Within r2SCAN, with independent particles, BaLaGa3O7 (Cmm2) (gap: own) is found to have a largest principal static electronic refractive index n(0) of 1.89 and a Wemple–DiDomenico oscillator energy of 9.0 eV.
Within r2SCAN, PmS2 (P21/c) is found to have a volume of 21.7 Å³/atom.